DFT results

Calculations on Zr5InBi3 [P63/mcm, #193] with r2SCAN+rVV10 yield a shear modulus of 59 GPa and a Young's modulus of 150 GPa.

With DFT-r2SCAN, we obtain for NiRhAs [P4/nmm, #129] a shear modulus of 72 GPa and a Young's modulus of 193 GPa.